HSE06 hybrid DFT run on wurtzite ZnO (P63mc), N on O's site next to N on O's site, charge +1, spin 1/2, about C1 symmetry, nucleus: Zn with 3 O at 1.92 to 1.93 Å and 1 N at 2.11 Å, 2.82 Å from the atom with the most spin (remark: this charge is never the stable one; the isotropic part lacks core polarization) finished: isotropic ⁶⁷Zn hyperfine coupling a = 26.0 MHz, axial ⁶⁷Zn hyperfine coupling b (A∥ = a + 2b) = 3.08 MHz
r²SCAN on HSE06 geometries run on InGaZnO4 (P2/m), Zn on Ga's site, Ga and Zn ordered in rows, charge +1, spin 1, about Cs symmetry, nucleus: Zn with 4 O at 1.94 to 1.99 Å, 2.47 Å from the atom with the most spin, mean of 2 alike (remark: a mean over unlike nuclei or directions; the isotropic part lacks core polarization) finished: isotropic ⁶⁷Zn hyperfine coupling a = -13.4 MHz, axial ⁶⁷Zn hyperfine coupling b (A∥ = a + 2b) = 2.75 MHz